Simulation summary

orthorhombic Ag₃Al₅Ba [Cmcm, #63] by r2SCAN → ΔE_f -0.20 eV/atom